Computed values

1. Ir in No. 225, (111) cleavage through a layer of substitutional La on Ir sites, 3.91 La atoms/nm² (1 per 4 primitive surface cells), charge-neutral supercell, cleaved between atomic layers 2.22 Å apart: r2SCAN+rVV10 on r2SCAN geometries (remark: the same calculation in r2SCAN missed its lab check; r2SCAN probably overstates the clean faces' magnetism) segregation energy per La atom from the bulk to the relaxed fracture surface (negative for an embrittler) -4.31 eV, change in relaxed work of separation ΔW_sep/W_sep,0 relative to the pure crystal -45.7 %